Calculated properties

ReS3TeW (P21/m)
functional: optB88-vdW
average DOS within approximately ±0.4 eV of the Fermi level: 0.385 states/eV per atom

ordered Hf0.5Ti0.5Te1.5Se0.5, 2D sheet
functional: AM05
average DOS within approximately ±0.4 eV of the Fermi level: 0.340 states/eV per atom

Sn2Si (Imma), Al substituting for Sn (next to 4 Sn), 1 in 20
functional: MS2
average DOS within approximately ±0.4 eV of the Fermi level: 0.129 states/eV per atom

PtPdNi2SiGe3 (Pm)
functional: DFT-PBE
average DOS within approximately ±0.4 eV of the Fermi level: 0.339 states/eV per atom

C3Ge2Si5 (I-4m2), N substituting for C (site 1 of 2), 16.7% N
functional: DFT-PBEsol
average DOS within approximately ±0.4 eV of the Fermi level: 0.227 states/eV per atom

hafnium tantalum carbide HfTaC2 (R-3m), neutral Hf vacancy, 28-atom cell
functional: DFT-PBE
average DOS within approximately ±0.4 eV of the Fermi level: 0.206 states/eV per atom

Pt3S2Se4 (P-3m1), Ga substituting for Pt (next to 6 Se), 1 in 12
functional: GFN1-xTB (tight binding)
average DOS within approximately ±0.4 eV of the Fermi level: 0.306 states/eV per atom

niobium carbide Nb2C (P-3m1), under -1% of biaxial strain in the (0001) plane
functional: DFT-r2SCAN
average DOS within approximately ±0.4 eV of the Fermi level: 0.392 states/eV per atom